dissociative ionization of gaseous ScCl2(NiPr2) into ScCl(NiPr2) + Cl⁺ + 2 e⁻ by electron impact / ωB97M-V//ωB97X-D3(BJ) (remark: not checked against measurements) / thermochemical threshold at 0 K 18.35 eV
the gas-phase dissociative electron attachment e⁻ + Si(allyl)Cl3 → Si(allyl)Cl2⁻ + Cl / ωB97M-V//ωB97X-D3(BJ) (remark: not checked against measurements) / thermochemical threshold at 0 K 2.39 eV
gas-phase dissociative electron attachment e⁻ + Ti(SiH3)(NMe2)3 → Ti(NMe2)3⁻ + SiH3 / PBE0-D3(BJ)//ωB97X-D3(BJ) (remark: not checked against measurements; a ground state's spin is unsure) / thermochemical threshold at 0 K 2.34 eV
neutral THF loss from gaseous W(CO)5(thf) upon electron attachment to give W(CO)5⁻, thf: tetrahydrofuran / r2SCAN-D4//ωB97X-D3(BJ) (remark: not checked against measurements) / thermochemical threshold at 0 K -1.07 eV
gas-phase dissociative ionization e⁻ + Hf(NMe2)2(OMe) → Hf(NMe2)(OMe) + NMe2⁺ (rearranged) + 2 e⁻ / PBE0-D3(BJ)//ωB97X-D3(BJ) (remark: not checked against measurements) / thermochemical threshold at 0 K 9.65 eV
gas-phase electron-impact dissociative ionization e + ReO2F3 → ReOF3⁺ + O + 2e / CCSD(T)//ωB97X-D3(BJ) (remark: not checked against measurements; some of this molecule's thresholds have a large triples correction) / thermochemical threshold at 0 K 15.47 eV
the gas-phase dissociative ionization e⁻ + AlMe2(NMe2) → AlMe2 + NMe2⁺ (rearranged) + 2 e⁻ / r2SCAN-D4//ωB97X-D3(BJ) (remark: not checked against measurements) / thermochemical threshold at 0 K 9.77 eV
dissociative ionization of gaseous WF5(NH2) into WF4(NH2) + F⁺ + 2 e⁻ by electron impact / CCSD(T)//ωB97X-D3(BJ) (remark: not checked against measurements) / thermochemical threshold at 0 K 21.70 eV
gas-phase ion-pair formation e⁻ + Pt(OH)(hfac) → Pt(OH)⁺ + hfac⁻ + e⁻, hfac: hexafluoroacetylacetonato / B2GP-PLYP-D3(BJ)//ωB97X-D3(BJ) (remark: not checked against measurements) / thermochemical threshold at 0 K 8.85 eV
gas-phase dissociative electron attachment e⁻ + PMe2(SiMe3) → PMe(SiMe3) + CH3⁻ / r2SCAN-D4//ωB97X-D3(BJ) (remark: not checked against measurements) / thermochemical threshold at 0 K 2.89 eV
the gas-phase dissociative ionization e⁻ + PMe2(tBu) → PMe2⁺ + tBu + 2 e⁻ / B2GP-PLYP-D3(BJ)//ωB97X-D3(BJ) (remark: not checked against measurements) / thermochemical threshold at 0 K 10.65 eV
gas-phase dissociative ionization e⁻ + AsH(NEtMe)2 → AsH(NEtMe)⁺ + NEtMe + 2 e⁻ / PBE0-D3(BJ)//ωB97X-D3(BJ) (remark: not checked against measurements) / thermochemical threshold at 0 K 8.85 eV
gas-phase dissociative ionization e⁻ + Ti(OMe)4(SMe2) → Ti(OMe)3(SMe2) + OCH3⁺ (rearranged) + 2 e⁻ / B2GP-PLYP-D3(BJ)//ωB97X-D3(BJ) (remark: not checked against measurements) / thermochemical threshold at 0 K 11.29 eV
the gas-phase dissociative electron attachment e⁻ + YCl2(OSiMe3) → YCl(OSiMe3) + Cl⁻ / r2SCAN-D4//ωB97X-D3(BJ) (remark: not checked against measurements) / thermochemical threshold at 0 K 1.71 eV
gas-phase dissociative electron attachment e⁻ + Sc(allyl)3 → Sc(allyl)2 + allyl⁻ / PBE0-D3(BJ)//ωB97X-D3(BJ) (remark: not checked against measurements) / thermochemical threshold at 0 K 2.41 eV
gas-phase ion-pair formation e⁻ + SiCl(NMe2)2 → SiCl(NMe2)⁻ + NMe2⁺ (rearranged) + e⁻ / PBE0-D3(BJ)//ωB97X-D3(BJ) (remark: not checked against measurements) / thermochemical threshold at 0 K 7.54 eV
the gas-phase ion-pair formation e⁻ + Ir(NMe2) → Ir⁻ + NMe2⁺ (rearranged) + e⁻ / B2GP-PLYP-D3(BJ)//ωB97X-D3(BJ) (remark: not checked against measurements) / thermochemical threshold at 0 K 7.17 eV
gas-phase ion-pair formation e⁻ + RuH(iPr-amd)(CO)2 → RuH(CO)2⁻ + iPr-amd⁺ (rearranged) + e⁻, iPr-amd: N,N'-diisopropylacetamidinato / r2SCAN-D4//ωB97X-D3(BJ) (remark: not checked against measurements) / thermochemical threshold at 0 K 8.08 eV
gas-phase dissociative electron attachment e⁻ + La(NH2)(NMe2)2 → La(NMe2)2⁻ + NH2 / B2GP-PLYP-D3(BJ)//ωB97X-D3(BJ) (remark: not checked against measurements) / thermochemical threshold at 0 K 3.36 eV
gas-phase dissociative electron attachment e⁻ + LaCl2(NHtBu) → LaCl(NHtBu)⁻ (rearranged) + Cl / CCSD(T)//ωB97X-D3(BJ) (remark: not checked against measurements) / thermochemical threshold at 0 K 4.19 eV
gas-phase dissociative ionization e⁻ + Ge(NMe2) → Ge + NMe2⁺ (rearranged) + 2 e⁻ / PBE0-D3(BJ)//ωB97X-D3(BJ) (remark: not checked against measurements; an atom's spin-orbit lowering may be too small) / thermochemical threshold at 0 K 9.02 eV
gas-phase dissociative electron attachment e⁻ + SiMe2(OtBu) → SiMe(OtBu) + CH3⁻ / CCSD(T)//ωB97X-D3(BJ) (remark: not checked against measurements) / thermochemical threshold at 0 K 2.12 eV
the gas-phase ion-pair formation e⁻ + SiF3(hmds) → SiF2(hmds)⁺ (rearranged) + F⁻ + e⁻, hmds: bis(trimethylsilyl)amido / PBE0-D3(BJ)//ωB97X-D3(BJ) (remark: not checked against measurements) / thermochemical threshold at 0 K 8.98 eV
ScCl2⁺ + tBu + 2 e⁻ dissociative-ionization channel of e⁻ + Sc(tBu)Cl2 in the gas phase / PBE0-D3(BJ)//ωB97X-D3(BJ) (remark: not checked against measurements) / thermochemical threshold at 0 K 9.63 eV
dissociative ionization of gaseous SbCl2(NiPr2) into SbCl(NiPr2) + Cl⁺ + 2 e⁻ by electron impact / r2SCAN-D4//ωB97X-D3(BJ) (remark: not checked against measurements) / thermochemical threshold at 0 K 16.55 eV
the gas-phase dissociative ionization e⁻ + ZrCl3(hmds) → ZrCl2(hmds) + Cl⁺ + 2 e⁻, hmds: bis(trimethylsilyl)amido / PBE0-D3(BJ)//ωB97X-D3(BJ) (remark: not checked against measurements) / thermochemical threshold at 0 K 17.92 eV
gas-phase dissociative electron attachment e⁻ + TeCl(OtBu) → TeCl⁻ + OtBu / ωB97M-V//ωB97X-D3(BJ) (remark: not checked against measurements) / thermochemical threshold at 0 K -0.03 eV
gas-phase dissociative electron attachment e⁻ + GeCl2(NMe2) → GeCl(NMe2) + Cl⁻ / CCSD(T)//ωB97X-D3(BJ) (remark: not checked against measurements) / thermochemical threshold at 0 K -1.63 eV
gas-phase dissociative electron attachment e⁻ + TaF4(NHMe) → TaF3(NHMe) + F⁻ / CCSD(T)//ωB97X-D3(BJ) (remark: not checked against measurements) / thermochemical threshold at 0 K 2.96 eV
gas-phase dissociative electron attachment e⁻ + S(OH)(OtBu) → S(OH) + OtBu⁻ / B2GP-PLYP-D3(BJ)//ωB97X-D3(BJ) (remark: not checked against measurements) / thermochemical threshold at 0 K 0.96 eV
gas-phase dissociative electron attachment e⁻ + MoCl3(NCMe)2 → MoCl2(NCMe)2⁻ (rearranged) + Cl, NCMe: acetonitrile / r2SCAN-D4//ωB97X-D3(BJ) (remark: not checked against measurements) / thermochemical threshold at 0 K 1.45 eV
gas-phase ion-pair formation e⁻ + AlMe3(NMe3) → AlMe3⁻ + NMe3⁺ + e⁻ / CCSD(T)//ωB97X-D3(BJ) (remark: not checked against measurements) / thermochemical threshold at 0 K 9.09 eV